First-principles data

formula & symmetry & case & theory & remark & peak emission energy E$_{em}$ for electron capture at charge +1 (if radiative) [eV] \\
\hline
orthorhombic ordered Mg$_{0.5}$Zn$_{0.5}$O & Pmc2$_1$, #26 & Pd substitutional on Zn, an ordered alloy & r2SCAN with HSE06 band edges & such peaks were too low in GaN & 1.29 \\